Calculated properties

r2SCAN run on Sr2Ag2MgO2Se2 (space group I4/mmm) finished: elastic constant C13 = 41.50 GPa, elastic constant C33 = 93.88 GPa, elastic constant C44 = 37.92 GPa, Poisson's ratio (Hill average) = 0.254, longitudinal speed of sound in a polycrystal = 4.630 km/s, transverse speed of sound in a polycrystal = 2.660 km/s